Calculated properties

At the r2SCAN level, Ni9OsPt2 (C2/m) shows a net moment of 0.63 μB per atom.
At the r2SCAN+U+rVV10 level, LiCrF$_6$ (P$\bar{1}$, #2) shows a shear modulus of 13 GPa and a Young's modulus of 32 GPa.
At the PBEsol level, Y$_2$Pd (Pnma, #62) shows a volume of 24.4 Å³ per atom.
At the r2SCAN level, RhCu$_7$Al$_6$ (R$\bar{3}$m, #166) shows a density of 6.61 g/cm³, a cohesive energy of 4.23 eV/atom and a states at Fermi level of 0.223 per eV per atom.
At the r2SCAN+rVV10 level, RhPSe (P2$_1$3, #198) shows a volume of 16.3 Å³ per atom.
At the r2SCAN+rVV10 level, the Hf$_2$CI$_2$(20$\bar{1}$) surface (P2$_1$/m, #11) shows a work function of 3.97 eV.
At the r2SCAN+rVV10 level, the point defect $\mathrm{Ag_{i}}$ in HgCdSeS (R3m, #160) shows a volume that one added Ag atom takes up of 19.2 Å³ and a change of the cell's net moment with one Ag atom added of 0.00 μB.
At the r2SCAN level, Ga$_3$Al$_4$Sb$_7$ (Imm2, #44) shows a bulk modulus of 55 GPa.